Computed values

According to RPBE, vacancy-ordered double perovskite caesium hexachloroplumbate(IV) (uniaxial strain ∥ [111]: +0.75%) has a strain energy of 0.104 meV per atom and a uniaxial stress (tension positive) of 0.123 GPa.
At the PBEsol level, monoclinic S₈Sn₂TiZr (C2/m, monoclinic) (ε_biax = -3.6% in the (001) plane) shows a strain energy of 20.30 meV per atom and a mean biaxial stress (tension positive) of -4.115 GPa.
According to CHGNet 0.3.0 (machine-learned potential), rhombohedral AlGaIn₂Se₆ (R3, rhombohedral) (uniaxial strain ∥ [0001]: +3%) has a strain energy of 1.675 meV per atom and a uniaxial stress (tension positive) of 0.743 GPa.
According to r2SCAN+D3(BJ), trigonal tellurium (P3₁21, trigonal) (uniaxial strain ∥ [11-20]: -0.75%) has a strain energy of 0.145 meV per atom and a uniaxial stress (tension positive) of -0.155 GPa.
According to r2SCAN, wurtzite Si₀.₅Ge₀.₅ (P6₃mc, hexagonal) (ε = +2% along [1-100], all other strain components zero) has a strain energy of 4.640 meV per atom and a uniaxial stress (tension positive) of 3.438 GPa.
At the MACE-MPA-0 (machine-learned potential) level, FeMoSi2 (P21) (+2% biaxial strain in the (001) plane, other dimensions held) shows a strain energy of 11.64 meV per atom and a mean biaxial stress (tension positive) of 6.742 GPa.
At the PBEsol level, trigonal Al₂NP (P3m1, trigonal) (ε_biax = +2% in the (0001) plane) shows a strain energy of 8.332 meV per atom and a mean biaxial stress (tension positive) of 4.368 GPa.
At the r2SCAN+D3(BJ)-ATM level, tetragonal chalcocite (dicopper sulfide) (uniaxial strain ∥ [110]: +1%) shows a strain energy of 0.343 meV per atom and a uniaxial stress (tension positive) of 0.780 GPa.